First-principles data

PBEsol predicts that a (10-10)-oriented surface of trigonal Mo1 N2 Ta1 (space group P-3m1, trigonal) (film 7.4 angstroms in thickness) has a work function of 4.47 eV.